Computed values

According to HSE06 on r2SCAN geometries, an In atom (bonded to 5 O; 2.99 Å from the defect) at an O vacancy with one H 2.2 Å away (charge -1; as H on metal; the missing O was bonded to 2 In and 1 Zn; the metals nearest to the vacant site are Zn at 1.7 Å, In at 1.7 Å, In at 1.9 Å, Zn at 3.1 Å and Zn at 3.5 Å) in amorphous In-Zn oxide (In:Zn = 1:1) (remark: such values missed their lab check, which had only other elements; a learned potential made the glass; it may ionize in a larger cell; metals trap two of the electrons, and in HSE06 such forms are almost never as stable as charge +1) has a ¹¹⁵In NMR quadrupolar coupling parameter C_Q of 147 MHz.

According to ωB97M-V//r2SCAN+rVV10, the ligand transfer F* + BCl3 → Cl* + BFCl2, which hands Cl to a top In atom (originally bonded to 6 F; already with 2 Cl in place of as many F) on InF3(01-12) (1.17 nm² cell) (remark: not checked against measurements) has an adsorption energy before reaction (negative if bound) of -1.52 eV.